Simulation summary

At the r²SCAN with a full core hole level, an O atom (neighbours Ga at 1.86 Å (which has 4 O), Zn at 2.05 Å (4 O), In at 2.18 Å (6 O), In at 2.36 Å (6 O); 2.58 Å from the defect) at an O vacancy (charge 0; the missing O was bonded to 1 In, 2 Ga and 1 Zn; nearest metals In at 1.2 Å, Ga at 1.7 Å, Ga at 2.3 Å, Zn at 2.6 Å and In at 3.6 Å) in non-crystalline InGaZnO4 formed by cooling at 270 kelvin per picosecond (spectral broadening 1 eV, measured ZnO peak used as the energy calibration standard) (remark: such values missed their lab check; a learned potential made the glass) shows an onset of the O K-edge absorption (where the cross-section reaches 0.25 Mb) of 532.16 eV, a centroid of the O K-edge absorption (over 528 to 548 eV) of 538.31 eV, a peak energy of the O K-edge absorption (1st of 3 peaks) of 534.1 eV, a peak energy of the O K-edge absorption (2nd of 3 peaks) of 537.1 eV and a peak energy of the O K-edge absorption (3rd of 3 peaks) of 539.9 eV.